monoclinic ordered ScIn₀.₅Ga₀.₅S₃ (Pm) by PET-OMat-S+D3(BJ) (machine-learned potential) => highest zone-centre vibration of the computed cell 382.2 cm⁻¹, energy of mixing from ScInS3 and ScGaS3 in the P21/m structure 8.941 meV/atom
monoclinic K₂CdBr₂Cl₂ (C2/m) by DFT-HSE06 => highest zone-centre vibration of the computed cell 232.4 cm⁻¹
monoclinic ordered BiSeI₀.₅Br₀.₅ (Pm) by rVV10 => highest zone-centre vibration of the computed cell 166.5 cm⁻¹, energy of mixing from BiSeI and BiSeBr in the P21/m structure 0.298 meV/atom
cubic Al₄PN₃ (P4̄3m) by DFT-r2SCAN => highest zone-centre vibration of the computed cell 584.2 cm⁻¹, energy of mixing from AlP and AlN in the F-43m structure 297.6 meV/atom